First-principles data

When TiNbMo2N4 (P-6m2) is calculated with r2SCAN+SOC, the mean density of states in a window of roughly ±0.2 eV centred on E_F is 0.401 states/eV per atom.

We ran DFT-r2SCAN on a neutral vacant O site (site 1 of 5) in ordered BaHf₀.₇₅Ti₀.₂₅O₃ (Amm2, No. 38) (40-atom host supercell, chemical potentials taken from the elemental phases) (remark: doubtful: it includes the strain energy of another functional's geometry) and found that its E_form is 7.07 eV.

We ran DFT-PBEsol on As substituting for Mn in MnCo2Sn (Fm-3m) (1 in 8) and found that its mean density of states in a window of roughly ±0.4 eV centred on E_F is 0.433 states/eV per atom, its near-E_F spin polarization is 34.52 %, its total spin moment m_s of the cell is 38.08 μ_B and its highest spin magnetic moment among all atomic sites is 3.235 μ_B.

When Nb₄SiBi₂ (I4/mcm, No. 140) is calculated with r2SCAN+SOC, the computed band-gap energy is 0.00 eV.

We ran DFT-HSE06 on Hf at the Zr position (8-fold site) in Zr₅GaSn₃ (P6₃/mcm, No. 193) (substituted fraction x = 1/20) and found that its substitution energy E_sub is 0.32 eV.

When Ta at the Zr position in Sc₂ZrAl₆ (P6/mmm, No. 191) (substituted fraction x = 1/6) is calculated with r2SCAN+SOC, the substitution energy E_sub is 1.42 eV.

When the (11-20) surface plane of CsMnVCl₆ (P312, No. 149) (6.3 Å slab) is calculated with WC, the computed band-gap energy is 0.52 eV.

We ran r2SCAN+rVV10 on MgFeF₄ (C2/c, No. 15) (remark: doubtful) and found that its conduction-band effective mass is 5.88 m0.

When Mo at the Ta position in wolframite-type scandium tantalate (substituted fraction x = 1/4) is calculated with DFT-r2SCAN, the computed width of the largest electronic gap close to E_F is 2.320 eV and the computed energy gap between occupied and unoccupied states is 0.759 eV.

We ran PET-OMat-S (machine-learned potential) on the (10-11) surface of HfMn6Sn6 (P6/mmm) (8.2 Å film) and found that its E_surf is 1.01 J m-2.

We ran DFT-PBEsol on a neutral Hf-on-Te antisite in a sheet of Hf₂SiAsTe₂ (supercell of 54 atoms) (remark: doubtful) and found that its WF is 4.11 eV.

When the (10-11) surface plane of YMn₆Ge₆ (P6/mmm, No. 191) (3.9 Å slab) is calculated with PBEsol+SOC, the mean density of states in a window of roughly ±0.2 eV centred on E_F is 1.028 states/eV per atom, the highest spin magnetic moment among all atomic sites is 3.500 μ_B and the magnitude of the largest atomic orbital magnetic moment is 0.016 μ_B.

We ran DFT-PBEsol on AgSnSiP₃ (P1, No. 1) and found that its V/N is 21.6 Å3/atom.

When Au₆Cu₇ (R-3m, No. 166) is calculated with MACE-MPA-0 (machine-learned potential), the VRH shear modulus G is 26.04 GPa, the polycrystalline Young's modulus (Hill) is 72.97 GPa, the c11 is 153.8 GPa, the c12 is 103.4 GPa, the c13 is 92.80 GPa and the c33 is 229.9 GPa.

We ran DFT (LDA) on the (001) surface plane of TaPt₂ (I4/mmm, No. 139) (4.2 Å slab) and found that its mean density of states in a window of roughly ±0.2 eV centred on E_F is 1.417 states/eV per atom.

We ran DFT-PBEsol on Si at the Ge position (site 4 of 4) in Sn₅Ge₇ (P2, No. 3) (substituted fraction x = 1/14) and found that its mean density of states in a window of roughly ±0.4 eV centred on E_F is 0.093 states/eV per atom.

We ran DFT (LDA) on a neutral vacant Al site in LaNi₂Al₃ (P6/mmm, No. 191) (supercell of 36 atoms) and found that its mean density of states in a window of roughly ±0.4 eV centred on E_F is 0.652 states/eV per atom.

When TaSnPtS₆ (Cm, No. 8) is calculated with DFT (LDA), the mean density of states in a window of roughly ±0.2 eV centred on E_F is 0.404 states/eV per atom.

When the (001) surface plane of Ba₂Au (Fd-3m, No. 227) (9.9 Å slab) is calculated with DFT-PBEsol, the E_surf is 0.37 J m-2.

When Nb₂CN (Cmc2₁, No. 36) is calculated with optPBE-vdW, the mean density of states in a window of roughly ±0.4 eV centred on E_F is 0.535 states/eV per atom.

We ran MACE-MPA-0 (machine-learned potential) on LuSc₅Se₄S₄ (P-1, No. 2) and found that its formation enthalpy is -1.86 eV/atom.

We ran HSE12s on the (010) surface plane of La₆BiSe₅ (C2/m, No. 12) (19.5 Å slab) and found that its mean density of states in a window of roughly ±0.2 eV centred on E_F is 0.423 states/eV per atom.

When a neutral vacant Mg site in SrMgGaGe₂ (I-4m2, No. 119) (supercell of 25 atoms) is calculated with DFT-r2SCAN, the mean density of states in a window of roughly ±0.4 eV centred on E_F is 0.348 states/eV per atom.

When Bi at the Co position in TiCoSi (P-62m, No. 189) (substituted fraction x = 1/9) is calculated with HSE12s, the mean density of states in a window of roughly ±0.4 eV centred on E_F is 0.293 states/eV per atom.

We ran r2SCAN+SOC on a neutral Sn-on-In antisite in Rh₆In₃B₂Sn₂ (P-62m, No. 189) (supercell of 26 atoms) and found that its mean density of states in a window of roughly ±0.4 eV centred on E_F is 0.305 states/eV per atom.

When Pb at the Ga position (site 2 of 2) in Rh₄CuZnGa₂ (P4/mmm, No. 123) (substituted fraction x = 1/8) is calculated with r2SCAN+SOC, the substitution energy E_sub is 1.86 eV.

When the (010) surface of MoCr (Cmmm) (10.7 Å film) is calculated with DFT-PBEsol, the E_surf is 3.06 J m-2.

When Sr₈BiSb₃O₂ (Amm2, No. 38) is calculated with MACE-MPA-0 (machine-learned potential), the V/N is 31.2 Å3/atom.

When the (010) surface plane of TiCu₂ (Cmcm, No. 63) (6.8 Å slab) is calculated with HSEsol, the mean density of states in a window of roughly ±0.4 eV centred on E_F is 0.450 states/eV per atom.

When Sn substituting for P (site 5 of 6) in InGa4BP6 (P3m1) (1 in 24) is calculated with PET-OMat-S (machine-learned potential), the substitution energy E_sub is 2.28 eV.

When Hg₂Mo₂Ni₃Ir (I4mm, No. 107) is calculated with DFT-r2SCAN, the shear sound speed (polycrystalline) is 2.200 km s⁻¹ and the θ_D^el is 300.9 K.

We ran DFT-HSE06 on the (100) surface plane of Ca₂Au₂Cu (Immm, No. 71) (8.4 Å slab) (remark: doubtful) and found that its mean density of states in a window of roughly ±0.2 eV centred on E_F is 0.265 states/eV per atom.